monoclinic MnCr<sub>3</sub>Al<sub>2</sub>B<sub>4</sub> (space group Cm, No. 8)
functional: LDA
remark: doubtful: it includes the strain energy of another functional's geometry
mixing enthalpy with respect to Cmmm Mn<sub>2</sub>AlB<sub>2</sub> and Cmmm Cr<sub>2</sub>AlB<sub>2</sub>: -10.85 meV atom⁻¹